crystal & case & method & remark & IR intensity per cell with the field normal to the surface [km/mol] \\
\hline
(101) surface of α-cristobalite SiO₂ with 4.9 Q³ silanols/nm² & band of the antisymmetric deformation of SiH3 bonded to O (2 modes per cell) at the reacting site after the step O-H* + SiH3(NiPr2) → O-SiH3* + HNiPr2, 1.6 nm² cell & r²SCAN+rVV10 & not checked against measurements; the product may have lower forms & 8.6 \\
bare Si(001) slab with the (2×1) reconstruction & band of the Si-H stretch of SiH bonded to three Si (one mode per cell) at the reacting site after the step Ge2H6(g) → Ge2H5* + H* (at neighbouring atoms of two dimers in one row (bare Si and bare Si)), 2.4 nm² cell & r²SCAN+rVV10 & not checked against measurements; the product may have lower forms & 11 \\